DFT results

HfO2 (Pca21), La on Hf's site next to Mg on Hf's site, charge 0, spin 1/2, about C1 symmetry, nucleus: Hf with 7 O at 2.03 to 2.26 Å, 2.11 Å from the atom with the most spin | HSE06 (remark: the electron may be partly the host's own) | net spin within the atom's Voronoi cell: -0.015 electrons | atomic s spin population ρs (PAW sphere): -0.001 electrons | atomic p spin population ρp (PAW sphere): -0.001 electrons | d-orbital spin population in the atom's PAW sphere: -0.016 electrons
4H-SiC, pair made of a vanadium-for-Si substitution and a native C interstitial, 4H polytype, charge 0, spin 1/2, on the quasi-cubic site of Si, about Cs symmetry, nucleus: C with 3 Si at 1.85 to 1.86 Å and 1 V at 1.97 Å, 1.97 Å from the atom with the most spin, mean of 2 alike | r²SCAN on HSE06 geometries | net spin within the atom's Voronoi cell: 0.004 electrons